Computed values

We ran r2SCAN on r2SCAN+rVV10 geometries on an unsupported (110) nanosheet of 10 cation layers taken from cubic rock-salt ZnO (Fm-3m) (5 adsorbed H2O per face in a 2×2 cell (51 Å²)) (remark: the same calculation in r2SCAN+rVV10 missed its lab check) and found that its surface energy (mean of both faces, relative to the crystal and free H2O at 0 K) is -0.5 J/m² and its energy change from the bare film (per H2O taken up, negative if favorable) is -1.444 eV.
When a surface O atom (bonded to 2 Zr, and to Si of the adsorbate; level with the adsorbate-free surface's top heavy atom) beside the adsorbed product of the step O-H* + SiMe3(NMe2) → O-SiMe3* + HNMe2 on surface-hydroxylated m-ZrO2(001) (7.5 OH_br/nm²) (coverage 0.93 × 10¹⁴ cm⁻²) is calculated with r2SCAN on r2SCAN+rVV10 geometries (remark: the product may have lower forms), the Bader charge of O (ground state) is -1.50 e and the Bader charge of O (with the core hole, counting its charge) is -0.90 e.
When the aqueous conversion of [TiO(C3H3O4)(H2O)3]⁺ (distorted octahedral, singlet, ligand bound by 2 carboxyl O, protonated at carboxyl O) to [Ti(C3H2O4)(OH)(H2O)3]⁺ (octahedral, singlet, ligand bound by 2 carboxyl O) (balanced by liquid water; ligand, in any protonation state: malonate) is calculated with PBE0-D3(BJ)/SMD//B3LYP-D4 with no outer waters (remark: not checked against measurements), the standard Gibbs energy change at 25 °C is 0.8 kJ/mol.
We ran DD-PBE0 + transition-state theory with r2SCAN prefactors on interstitial H in loosely packed, low-density amorphous InGaZnO4 (4.75 g/cm³) (sample #7, 168 atoms) (remark: a learned potential made the glass; the activation energy is too high, to judge by measurements) and found that its log10 of the defect's diffusivity in cm²/s (charge +1, at 100 °C) is -19.9, its log10 of the defect's diffusivity in cm²/s (charge +1, at 200 °C) is -16.1, its log10 of the defect's diffusivity in cm²/s (charge +1, at 300 °C) is -13.7 and its log10 of the defect's diffusivity in cm²/s (charge +1, at 400 °C) is -11.9.
When Ir(C2H4)2(acac) adsorbed on Ir(111) precovered with 7.4 O per nm² (1.61 nm² cell, acac: acetylacetonate) is calculated with r2SCAN+rVV10//rev-vdW-DF2 (remark: the same calculation in rev-vdW-DF2 missed its lab check on clean surfaces), the adsorption energy (negative if bound) is -2.29 eV.
When vanadium (V, which isn't a vacancy) on Ga's site in zinc-blende GaAs in F-43m (charge -1, spin 3/2, about C3v symmetry, nucleus: As with 3 Ga at 2.42 Å and 1 V at 2.50 Å, 2.5 Å from the atom with the most spin) is calculated with HSE06 hybrid DFT, the quadrupole coupling eQVzz/h of ⁷⁵As is -120 MHz, the field-gradient asymmetry η is 0.00, the net spin on the atom (in its Voronoi cell) is -0.008 electrons, the net s spin on the atom (in its PAW sphere) is -0.004 electrons, the net p spin on the atom (in its PAW sphere) is -0.030 electrons and the net d spin on the atom (in its PAW sphere) is 0.005 electrons.
When the reaction H2* → 2 H* on Al/Rh-terminated RhAl(110) precovered with 8.9 CH3 per nm² (1.01 nm² cell) is calculated with harmonic transition-state theory on r2SCAN+rVV10//rev-vdW-DF2 (remark: the same calculation in rev-vdW-DF2 missed its lab check on clean surfaces' barriers; getting through the layer probably has a higher barrier), the log10 of the forward rate constant in s⁻¹ (200 °C) is 8.0, the log10 of the forward rate constant in s⁻¹ (300 °C) is 8.3, the log10 of the forward rate constant in s⁻¹ (400 °C) is 8.5, the log10 of the backward rate constant in s⁻¹ (300 °C, per site at unit coverages) is 7.9 and the log10 of the reaction probability per collision from the gas (300 °C, if the layer doesn't block it) is -3.5.
We ran DFT (PBEsol) on La,Nb-codoped polar orthorhombic HfO2 (Pca2₁) with 6.25% La and 6.25% Nb on the cation sites ((001) film, 0% biaxial strain, Hf28La2Nb2O64 SQS cell, homogeneous polarization switching via the tetragonal phase) (remark: the same calculation in r2SCAN+rVV10 missed its lab check; real films switch at far lower fields) and found that its intrinsic coercive field from the path's steepest slope (forward) is 12.3 MV/cm and its intrinsic coercive field from the path's steepest slope (backward) is 13.4 MV/cm.
When the perovskite modification of GdScO3 (monodomain P21/c phase under (111) epitaxial strain of +2%, referred to pseudocubic axes a ≤ b ≤ c, fixed-strain response at 0 K) is calculated with r2SCAN+rVV10 with PBEsol's Born charges and ε∞ (remark: not checked against measurements), the lowest principal static permittivity is 21.5, the middle principal static permittivity is 24.8 and the highest principal static permittivity is 29.4.
We ran RPBE//rev-vdW-DF2 on MoCl4(ads) → MoCl3(ads) + Cl(ads) on Mo(321) at a NH precoverage of 12.6 nm⁻² (1.11 nm² surface supercell) (remark: it may split as it lands) and found that its activation barrier from the adsorbed reactant is 0.98 eV.
When H on P's site in GaAl3P4 in P-43m (an ordered alloy) is calculated with HSE06 hybrid DFT, the transition level above valence band (+2/0) is 1.04 eV and the transition level below conduction band (+2/0) is 1.27 eV.
We ran r2SCAN on HSE06 geometries on the Ge–Mg complex (Ge_Al–Mg_Al) in wurtzite aluminium nitride in P6_3mc, hexagonal (charge -1, spin 1/2, about C1 symmetry, nucleus: Mg with 4 N at 2.02 to 2.06 Å, part of the defect, 3.24 Å from the atom with the most spin) (remark: this charge is never the stable one) and found that its quadrupole coupling eQVzz/h of ²⁵Mg is 2.87 MHz and its net spin on the atom (in its Voronoi cell) is 0.001 electrons.